Calculated properties

## Tb4Pt3Zn (space group #25)
r2SCAN results
shear modulus of elasticity: 30 GPa
Young's modulus E: 81 GPa

## Ti3ON (space group #161)
r2SCAN results
shear modulus of elasticity: 127 GPa
Young's modulus E: 322 GPa